Simulation summary

amorphous InGaZnO4 of low density (4.75 g/cm³), Zn atom (bonded to 3 O; 3.21 Å from the defect) at an O vacancy holding one H (charge -1; as H on metal; the missing O was bonded to 1 In and 2 Ga; nearest metals Ga at 1.6 Å, Ga at 1.8 Å, In at 2.3 Å, Zn at 3.2 Å and Zn at 3.2 Å)
functional: LAK on r2SCAN geometries
remark: such values missed their lab check; a learned potential made the glass; metals trap two of the electrons, and in HSE06 such forms are almost never as stable as charge +1
QCC C_Q for Zn-67: 51.8 MHz

amorphous In-Zn oxide (In:Zn = 5:1), Zn atom (bonded to 4 O at 1.92 to 2.05 Å), defect-free, quenched sample 1
functional: r2SCAN with semicore states
remark: such values missed their lab check; a learned potential made the glass
QCC C_Q for Zn-67: 21.7 MHz